We ran rev-vdW-DF2 on the (100) surface of HfO2 (space group P42/nmc) (3.6 Å film) and found that its ionisation energy is 6.32 eV.
When a slab cut parallel to the (11-20) plane of N2ScY (about 8 Å thick, with Bi for the outermost Sc) is calculated with r²SCAN, the ionisation energy is 3.15 eV.
When the (110) surface of half-Heusler titanium cobalt antimonide (10.4 Å film) is calculated with r²SCAN, the ionisation energy is 4.40 eV.
We ran GGA-PBE on the (100) surface of LaNbO8Si2 (space group I-4m2, no. 119) (10.3 Å film) and found that its ionisation energy is 6.92 eV.
We ran GGA-PBE on the (11-20) surface of Cd2MgO3 (space group P3m1, no. 156) (3.5 Å film) and found that its ionisation energy is 5.60 eV.
When a 2D slab of In2SSe (space group R3m, no. 160) (2 layers) is calculated with HSE06@PBE (remark: doubtful), the ionisation energy is 6.45 eV.
We ran HSE06@PBE on a neutral S vacancy (site 1 of 3) in a sheet of Bi2Sb2SeS3Te2 (20-atom cell) (remark: doubtful) and found that its ionisation energy is 5.23 eV.
When the (111) surface of K2S (space group Fm-3m) (4.2 Å film) is calculated with HSE06@PBE, the ionisation energy is 3.89 eV.
As measured, MgO (Fm-3m) has an ionisation energy of 6.7 eV (MIES). When the (11-20) surface of wurtzite magnesia (space group P63mc, no. 186) (6.6 Å film) is calculated with HSE, the ionisation energy is 6.71 eV.
When a sheet of Ti2SeS3 is calculated with GGA-PBE, the ionisation energy is 6.31 eV.
When the (110) surface of beta-platinum diiodide (space group P21/c, no. 14) (10.3 Å film) is calculated with GGA-PBE, the ionisation energy is 5.30 eV.
When the (001) surface of tin(II) fluoride (SnF2) (space group P41212, no. 92) (6.3 Å film) is calculated with HSE06@PBE, the ionisation energy is 6.26 eV.
When the (11-20) surface of HgSnCO (space group R3m) (10.9 Å film) is calculated with GGA-PBE, the ionisation energy is 5.32 eV.
Measurements on TiO2 (anatase, I41/amd) find an ionisation energy of 7.3 eV (valence band maximum relative to vacuum). When the (100) surface of anatase titania (space group I41/amd, no. 141) (3.8 Å film) is calculated with GGA-PBE, the ionisation energy is 7.40 eV.
When the (0001) surface of hexagonal diamond elemental silicon (15.8 Å film, hydrogen-capped) is calculated with GGA-PBEsol, the ionisation energy is 4.46 eV.
When HgSe (F-43m) is measured, the ionisation energy is 5.8 eV (photoelectric threshold). When the (110) surface of tiemannite (mercuric selenide) (8.9 Å film) is calculated with TPSS, the ionisation energy is 5.39 eV.
We ran HSE06@PBE on the (11-20) surface of potassium yttrium tetrafluoride (KYF4) (space group R-3m, no. 166) (4.0 Å film) and found that its ionisation energy is 9.62 eV.
When a 2D slab of AsBiF2N2 (space group C2/c, no. 15) (1 layer) is calculated with HSE06@PBE, the ionisation energy is 6.69 eV.
We ran r²SCAN on the (11-20) surface of Al2NP (space group P3m1, no. 156) (8.7 Å film) and found that its ionisation energy is 5.27 eV.
When a (11-20) film of AlBN2 (about 8 Å thick ({110} on the underlying cubic axes)) is calculated with GGA-PBEsol, the ionisation energy is 5.06 eV.
When a 2D slab of zinc diiodide (ZnI2) is calculated with LDA, the ionisation energy is 6.05 eV.
When the (100) surface of AlAs3Ga2 (space group Imm2, no. 44) (4.0 Å film) is calculated with PBE+D3(BJ), the ionisation energy is 5.27 eV.
We ran HSE on the (001) surface of Cs2CdF4 (space group I4/mmm) (22.3 Å film) and found that its ionisation energy is 6.92 eV.
When a 2D slab of HfSTe is calculated with HSE (remark: doubtful: the result may owe much to the strain of another method's geometry), the ionisation energy is 4.74 eV.
We ran GGA-PBEsol on the (11-20) surface of AsIn3PSb (space group P3m1, no. 156) (8.7 Å film) and found that its ionisation energy is 4.86 eV.
Experiment gives SnS (Pnma) an ionisation energy of 4.71 eV (single crystal, 300 K, XPS). We ran WC on the (010) surface of tin(II) sulfide (SnS) (space group Pnma, no. 62) (6.0 Å film) and found that its ionisation energy is 4.87 eV.
When the (11-20) surface of InGaSb2 (space group P3m1) (9.1 Å film) is calculated with GGA-PBEsol, the ionisation energy is 4.83 eV.
When the (010) surface of Al4GaSb5 (space group Imm2, no. 44) (10.9 Å film) is calculated with GGA-PBEsol, the ionisation energy is 4.77 eV.
We ran PBE+D3(BJ) on the (110) surface of tin(IV) selenide (SnSe2) (space group I-42d, no. 122) (22.3 Å film) and found that its ionisation energy is 6.12 eV.
We ran HSE03 on the (11-20) surface of BeS3SeZn3 (space group P3m1, no. 156) (3.7 Å film) and found that its ionisation energy is 6.92 eV.
When the (100) surface of Bi2Se3 (space group Pnma) (11.7 Å film) is calculated with GGA-PBE, the ionisation energy is 5.34 eV.
When the (11-20) surface of AsIn3P2 (space group P3m1, no. 156) (6.3 Å film) is calculated with r²SCAN, the ionisation energy is 5.32 eV.